DFT results

When the strontium magnesium sulfide Sr2MgS3 [P-3m1] is calculated with PBEsol, the Debye temperature from elastic constants is 358.3 K.
We ran PBEsol on the neptunium nitride NpN [Fm-3m] and found that its Debye temperature from elastic constants is 334.7 K.
We ran PBEsol on intermetallic Sc2OsAu [P4/mmm] and found that its Debye temperature from elastic constants is 286.9 K.
When Ta2FeIr3 [Cmmm] is calculated with r²SCAN, the Debye temperature from elastic constants is 375.6 K.
We ran PBEsol on CdHfNbC [P2/m] and found that its Debye temperature from elastic constants is 347.9 K.
When the calcium platinum oxide Ca2PtO4 [Cmmm] is calculated with WC, the Debye temperature from elastic constants is 425.2 K.
When the sodium thallium zinc phosphide NaTlZn2P2 [P-3m1] is calculated with PBEsol, the Debye temperature from elastic constants is 270.1 K.
When the zirconium osmium silicide Zr2OsSi2 [C2/m] is calculated with HSE06, the Debye temperature from elastic constants is 471.0 K.
We ran r²SCAN on the calcium tin sulfide CaSn2S3 [P-3m1] and found that its Debye temperature from elastic constants is 323.1 K.
We ran PET-OMAD-S (machine-learned potential) on InGa3PAs2Sb [P1] and found that its Debye temperature from elastic constants is 281.4 K.
When intermetallic Ir3Pd [Pmmn] (at the lattice parameters of Co3Pd) is calculated with r²SCAN, the Debye temperature from elastic constants is 460.0 K.
We ran r²SCAN on Zr3GeN [Cmcm] and found that its Debye temperature from elastic constants is 478.9 K.
We ran r²SCAN on AlAs5BGa3 [R3m] and found that its Debye temperature from elastic constants is 384.3 K.
We ran CHGNet 0.3.0 (machine-learned potential) on the palladium cobalt rhodium oxide PdCo2RhO6 [R3] (R3 atomic arrangement with 50% mixed pairs) and found that its Debye temperature from elastic constants is 379.0 K.
When the technetium platinum oxide TcPt3O6 [Cmmm] is calculated with HSE06, the Debye temperature from elastic constants is 447.4 K.
We ran PBEsol on intermetallic Pd6CuAl2 [Fmmm] and found that its Debye temperature from elastic constants is 349.4 K.
When GeRu2Si [P21] is calculated with PBEsol, the Debye temperature from elastic constants is 453.4 K.
We ran r²SCAN on Cd5SeTe4 [I-4m2] and found that its Debye temperature from elastic constants is 164.2 K.
We ran PBEsol on Li2Ba2AsBi [P-6m2] and found that its Debye temperature from elastic constants is 229.2 K.
When Ge2HfRu4Si2Zr2 [Immm] is calculated with PBEsol, the Debye temperature from elastic constants is 403.0 K.
When the barium silver zinc antimonide BaAg2ZnSb [Imm2] is calculated with PBEsol, the Debye temperature from elastic constants is 184.6 K.
We ran LDA on LiGeBiTe3 [P3m1] and found that its Debye temperature from elastic constants is 207.4 K.
When Sc2TeS [P4/mmm] (on the lattice of Sc2TeSe) is calculated with PBEsol, the Debye temperature from elastic constants is 313.6 K.
We ran PBEsol on In4BP5 [I-4m2] and found that its Debye temperature from elastic constants is 322.2 K.